## La2Sc2Mg15 [R-3m]
r2SCAN meta-GGA results
net moment: 0.08 μB/atom

## Rb3CuCd2Cl9 [P-3m1]
r²SCAN+rVV10 results
net moment: 0.07 μB/atom

## Tl3Re2OBr10 [I4/mmm]
r²SCAN+rVV10 results
net moment: 0.00 μB/atom

## PdTa3S6 [P63/mcm]
r2SCAN meta-GGA results
net moment: 0.08 μB/atom